We ran r2SCAN on ordered Sc₀.₅In₀.₃₇₅Ga₀.₁₂₅N in Pm, No. 6 and found that its mean distance between the gallium site and the 6 closest atoms is 2.213 Å.
When Sc₅Ga₂N₇ in C2/m, No. 12 is calculated with PBEsol, the mean distance between the gallium site and the 6 closest atoms is 2.188 Å.
We ran r2SCAN on YSc₄GaN₆ in Cm, No. 8 and found that its mean distance between the gallium site and the 6 closest atoms is 2.263 Å.
We ran PBEsol on ScCu₃Ga₂O₆ in C2/m, No. 12 and found that its mean distance between the gallium site and the 6 closest atoms is 1.998 Å.
When ScGaN2 in C2/m is calculated with PBEsol, the mean distance between the gallium site and the 6 closest atoms is 2.155 Å.
When Sc₅GaN₆ in P2/m, No. 10 is calculated with PBEsol, the mean distance between the gallium site and the 6 closest atoms is 2.198 Å.
When Sc₄InGaN₆ in Cm, No. 8 is calculated with PBEsol, the mean distance between the gallium site and the 6 closest atoms is 2.203 Å.
We ran PBE on ordered ZnGa₀.₅Al₁.₅O₄ in Cm, No. 8 and found that its mean distance between the gallium site and the 6 closest atoms is 2.073 Å.
We ran LDA on ScInGaN₃ in C2/m, No. 12 and found that its mean distance between the gallium site and the 6 closest atoms is 2.189 Å.
When Li₂VGaO₄ in P2/m, No. 10 is calculated with PBE, the mean distance between the gallium site and the 6 closest atoms is 2.027 Å.
When Ga₂ScIn₃N₆ in C2, No. 5 is calculated with r2SCAN, the mean distance between the gallium site and the 6 closest atoms is 2.197 Å.
When Sc₂GaN₃ in C2/m, No. 12 is calculated with PBEsol, the mean distance between the gallium site and the 6 closest atoms is 2.190 Å.
When ordered Sc₀.₅Al₀.₂₅Ga₀.₂₅N in Cm, No. 8 is calculated with PBEsol, the mean distance between the gallium site and the 6 closest atoms is 2.165 Å.
When Ga₃SbSe₃Te₃ in Cm, No. 8 is calculated with PBEsol, the mean distance between the gallium site and the 6 closest atoms is 2.922 Å.
We ran PBE on Ga₆AlN₇ in C2/m, No. 12 and found that its mean distance between the gallium site and the 6 closest atoms is 2.127 Å.
When Ga₂NbSbO₈ in Cm, No. 8 is calculated with r2SCAN, the mean distance between the gallium site and the 6 closest atoms is 1.998 Å.
We ran PBEsol on BaCuGaH6 in F-43m (remark: doubtful) and found that its mean distance between the gallium site and the 6 closest atoms is 1.898 Å.
We ran r2SCAN on Sc₃InGa₂N₆ in C2, No. 5 and found that its mean distance between the gallium site and the 6 closest atoms is 2.181 Å.
We ran PBEsol on Sc2In2GaN5 in Cm and found that its mean distance between the gallium site and the 6 closest atoms is 2.190 Å.
When ordered Sc₀.₄Ga₀.₄Al₀.₂N in C2/m, No. 12 is calculated with r2SCAN, the mean distance between the gallium site and the 6 closest atoms is 2.153 Å.
We ran LDA on Ga₅SbSe₄Te₅ in Cm, No. 8 and found that its mean distance between the gallium site and the 6 closest atoms is 2.791 Å.
When ordered YGa₀.₅Al₀.₅N₂ in P2/m, No. 10 is calculated with PBEsol, the mean distance between the gallium site and the 6 closest atoms is 2.205 Å.
When GaSn₂ in P2, No. 3 is calculated with PBEsol, the mean distance between the gallium site and the 6 closest atoms is 2.861 Å.
We ran r2SCAN on Ga₃As₂Sb in P2/m, No. 10 and found that its mean distance between the gallium site and the 6 closest atoms is 2.740 Å.